{"formula": "amorphous Ni60Fe13B12Si10Cr5", "xc": "DFT-r2SCAN", "remark": "a learned potential made the glass; this method failed its lab check", "phonon thermal conductivity at 300 K [W m-1 K-1]": 0.93}
{"formula": "amorphous (Zr0.74Hf0.2Si0.06)O2", "xc": "r²SCAN+rVV10", "remark": "a learned potential made the glass; this method failed its lab check; its conductivities tend to be low", "vibrational thermal conductivity at 600 K in the Allen–Feldman model [W m-1 K-1]": 1.10}